{"compound": "C6H6-precovered Mo(110) (1.7 C6H6 per nm²) with adsorbed COOH", "system": "surface cell area 1.75 nm²", "method": "rev-vdW-DF2", "minimum bond length from adsorbed-species oxygen to surface molybdenum [Å]": 2.18, "minimum bond length from adsorbed-species carbon to surface molybdenum [Å]": 2.12, "longest O–C bond in the adsorbed species [Å]": 1.37, "O–H bond length in the adsorbate [Å]": 0.98}